RuCoNiSi6 in Imm2 | DFT (PBEsol) | unit-cell parameter a 3.785 Å | b 5.557 Å | length of lattice vector c 11.50 Å | crystallographic density D_x 5.315 g/cm³ | mean nearest-neighbour (NN) spacing 2.324 Å
GeSiN₂O in #9, uniaxial strain ε = -2% along [010] | DFT (PBEsol) | unit-cell parameter a 9.186 Å | b 5.532 Å | length of lattice vector c 4.995 Å | crystallographic density D_x 3.787 g/cm³ | mean nearest-neighbour (NN) spacing 1.698 Å | minimum first-shell distance around Ge 1.766 Å
NbV₄Cu₄P₄ in #87 | DFT (PBE) | unit-cell parameter a 9.824 Å | length of lattice vector c 3.458 Å
Bi₂Sb₄Te₉ in #164 | r2SCAN+D3(BJ) | unit-cell parameter a 4.315 Å | length of lattice vector c 31.11 Å | crystallographic density D_x 6.797 g/cm³ | mean nearest-neighbour (NN) spacing 3.054 Å | minimum first-shell distance around Te 3.007 Å | first-shell Te bond distance (max.) 3.240 Å